At the PBEsol level, Y3PdGa2 (P4/mmm, no. 123) shows a formation energy per atom of -0.7 eV atom⁻¹. According to LDA, ordered Ba0.5Sr0.5WO4 (I-4, no. 82) (remark: doubtful: it includes the strain energy of another functional's geometry) has a formation energy per atom of -2.9 eV atom⁻¹. At the r2SCAN+SOC level, MgAg4Zn2Ga (P4/mmm, no. 123) shows a formation energy per atom of 0.0 eV atom⁻¹. At the SOGGA11 level, PbSn3S4 (Cmmm, no. 65) shows a formation energy per atom of -0.4 eV atom⁻¹. According to LDA, MnSnTaS6 (P3m1) has a formation energy per atom of -0.7 eV atom⁻¹. At the PBEsol level, Sr2IrRuFe2Sn4 (C222, no. 21) shows a formation energy per atom of -0.2 eV atom⁻¹. According to HSE06, ZrMoSe4 (Pmmn, no. 59) (remark: doubtful: it includes the strain energy of another functional's geometry) has a formation energy per atom of -0.9 eV atom⁻¹. At the rVV10 level, BiSb3S2Te4 (R3m) shows a formation energy per atom of -0.2 eV atom⁻¹. According to PBEsol, Ge7Sn (Cm) has a formation energy per atom of 0.0 eV atom⁻¹. At the HSE06 level, CaMgZn2Al2 (P-3m1, no. 164) (remark: doubtful: it includes the strain energy of another functional's geometry) shows a formation energy per atom of -0.2 eV atom⁻¹. At the r2SCAN+SOC level, In2AlN2Sb (P3m1, no. 156) shows a formation energy per atom of -0.2 eV atom⁻¹. At the HSE06 level, ZrRuAl (Cmcm, no. 63) shows a formation energy per atom of -0.8 eV atom⁻¹.